DFT results

compound & symmetry & case & theory & substitution energy [eV] \\
\hline
B1 Pt2 & P6_3/mmc & Zr atom occupying a Pt lattice site (ZrPt), 1/16 substitution & r2SCAN & -1.99 \\
Ti2GaC MAX phase & - & Sb atom occupying a Ga lattice site (SbGa), 1/8 substitution & r2SCAN+rVV10 & -0.45 \\